DFT results

Calculations on a mirror-symmetric MoS₂/WS₂/MoS₂ trilayer in the AbA/BcB/AbA configuration (site order bottom to top, uppercase = anion, coherently strained layers) with HSE06-D3(BJ) on r2SCAN+rVV10 geometries (remark: not checked against measurements) yield a change in electrostatic potential from the bottom vacuum to the top vacuum of 0.0 mV and a 2D sheet polarization normal to the plane (positive toward the top) of 0.000 pC/m.